Calculated properties

- tetragonal V6Cu2CO in No. 123, under biaxial strain of +3% in the (001) plane: GGA-PBE (remark: doubtful) ΔE vs. the undeformed cell 21.72 meV atom⁻¹
- monoclinic NiAl in No. 12, +2% biaxial strain parallel to (010), zero out-of-plane strain: r2SCAN meta-GGA (remark: doubtful) ΔE vs. the undeformed cell 10.55 meV atom⁻¹
- rhombohedral Y2Sc4InN7 in No. 160, under biaxial strain of +2% in the (11-20) plane: PET-MAD-S 1.6 (machine-learned potential) ΔE vs. the undeformed cell 12.17 meV atom⁻¹, average in-plane stress (tensile positive) 7.558 GPa
- orthorhombic FeNiB2 in No. 31, under biaxial strain of +2% in the (001) plane: PET-OMAD-S (machine-learned potential) ΔE vs. the undeformed cell 8.710 meV atom⁻¹, average in-plane stress (tensile positive) 8.801 GPa
- InAlBi2 in R3m, +1.6% biaxial strain in the (0001) plane, other dimensions held: GGA-PBEsol ΔE vs. the undeformed cell 4.639 meV atom⁻¹, average in-plane stress (tensile positive) 1.400 GPa
- monoclinic RbGeBrI2 in No. 8, +3.6% [001] uniaxial strain: GGA-PBE (remark: doubtful) ΔE vs. the undeformed cell 1.677 meV atom⁻¹
- tetragonal KLaSn2O6 in No. 123, +3% biaxial strain parallel to (001), zero out-of-plane strain: GGA-PBEsol ΔE vs. the undeformed cell 24.57 meV atom⁻¹, average in-plane stress (tensile positive) 9.364 GPa
- NaNb4O5F in P4/mmm, +2% biaxial strain in the (001) plane, other dimensions held: PET-OMAD-S (machine-learned potential) ΔE vs. the undeformed cell 14.50 meV atom⁻¹, average in-plane stress (tensile positive) 8.559 GPa